{"formula": "tetragonal lanthanum orthoarsenate", "sg": "No. 141", "case": "(001) in-plane biaxial strain of -1%", "xc": "HSE06", "strain normal to the (001) plane [%]": 0.682}